Simulation summary

Formula  Symmetry  Case  Functional  Remark  Orientationally averaged effective hole mass (harmonic average) [m0]
KAu3S2  C2/m, #12  +2.25% strain applied along the [001] axis  r²SCAN  doubtful  0.350